Calculations on layered LiMoO$_2$ (R$\bar{3}$m, rhombohedral) (at 6 GPa) with PBEsol (remark: without LO-TO splitting) yield a top optical phonon of 673 cm⁻¹.

Calculations on ordered Ge$_{0.125}$Si$_{0.875}$ (P$\bar{4}$m2, tetragonal) (-3% uniaxial strain along [001]) with TASK yield a calculated smallest direct gap of 0.709 eV.